DFT results

Q: What does PBEsol give for cubic cesium auride (CsAu) (space group Pm-3m, #221) ([001] axis strained uniaxially by -3.6%)?
A: The mean electron effective mass is 0.22 electron masses.

Q: What does LDA give for rhombohedral AlGaN2 (space group R-3m, #166)?
A: The mean electron effective mass is 0.32 electron masses.

Task: estimate the PBEsol result for tetragonal BAlP2 (space group P-4m2, #115).
Answer: mean electron effective mass 0.43 electron masses

Q: What does PBEsol give for rock-salt barium sulphide ((111) biaxial strain, ε = -0.75%)?
A: The mean electron effective mass is 0.42 electron masses.

Q: What does PBE+D4 give for tetragonal MgZn2Se3 (space group I-4m2, #119)?
A: The mean electron effective mass is 0.12 electron masses.

Q: What does GLLB-SC give for beta-potassium bismuth sulfide (in the unit cell of TlBiS2)?
A: The mean electron effective mass is 0.31 electron masses.

Q: What does PBEsol give for tetragonal GaAl2N3 (space group I4/mmm, #139) ((100) biaxial strain, ε = -2.25%) (remark: doubtful)?
A: The mean electron effective mass is 0.36 electron masses.

Task: estimate the SCAN result for cubic Cs2GeH6 (space group Fm-3m, #225).
Answer: mean electron effective mass 0.42 electron masses

Q: What does PBEsol give for trigonal K2PdC2 (space group P-3m1, #164)?
A: The mean electron effective mass is 0.36 electron masses.

Q: What does revTPSS give for hawleyite (cadmium sulphide) (-3.6% biaxial strain in (001), no Poisson relaxation)?
A: The mean electron effective mass is 0.14 electron masses.
Measurements on unstrained CdS (phase not stated) find an electron mass of 0.2 m_e (isotropic).

Q: What does BLYP give for CaZn2P2 (space group P-3m1) (-3% uniaxial strain along [0001], other dimensions held)?
A: The mean electron effective mass is 0.21 electron masses.

Q: What does PBEsol give for zinc-blende gallium(III) arsenide (space group F-43m, #216) (sheared by +0.75% between the [110] and [001] axes)?
A: The mean electron effective mass is 0.02 electron masses.
Experiment gives unstrained GaAs (cubic, F-43m) an electron mass of 0.067 m_e (300 K).

Q: What does rev-vdW-DF2 give for tetragonal KLiTe (space group P4/nmm, #129) (at 4 GPa) (remark: doubtful)?
A: The mean electron effective mass is 0.45 electron masses.

Task: estimate the PBEsol result for tetragonal SrCu2Se2 (space group I4/mmm, #139).
Answer: mean electron effective mass 0.11 electron masses

Q: What does optB88-vdW give for NaNCO (space group R3m)?
A: The mean electron effective mass is 0.64 electron masses.

Q: What does r²SCAN give for rock-salt lithium chloride ((001) biaxial strain, ε = +1.2%)?
A: The mean electron effective mass is 0.46 electron masses.

Q: What does r²SCAN give for rhombohedral K2O6BrCl (space group R3m, #160)?
A: The mean electron effective mass is 0.92 electron masses.

Task: estimate the optB86b-vdW result for tetragonal Zn2STe (space group P-4m2, #115) (+3.6% biaxial strain in (001), no Poisson relaxation).
Answer: mean electron effective mass 0.10 electron masses

Q: What does PBEsol give for ZrSiC2 (space group P3m1) (-1.2% uniaxial strain along [11-20]) (remark: doubtful)?
A: The mean electron effective mass is 0.21 electron masses.

Task: estimate the PBE result for trigonal ScGaN2 (space group P3m1, #156) ((0001) biaxial strain, ε = -2%).
Answer: mean electron effective mass 0.23 electron masses

Task: estimate the PBE+D3(BJ) result for wurtzite AlN (space group P63mc) (+2% biaxial strain in the (0001) plane, other dimensions held).
Answer: mean electron effective mass 0.29 electron masses

Q: What does rSCAN give for tetragonal InGaAl2N4 (space group P-42m, #111)?
A: The mean electron effective mass is 0.23 electron masses.

Task: estimate the SCAN result for BaTe3 (space group P-421m) (on the lattice of BaSe3) (remark: doubtful: this method may have relaxed the cell to another structure than the given one).
Answer: mean electron effective mass 0.22 electron masses

Task: estimate the PBEsol result for pyrite FeS2 (space group Pa-3) (remark: doubtful: the gap is so narrow that the bands may be inverted).
Answer: mean electron effective mass 0.34 electron masses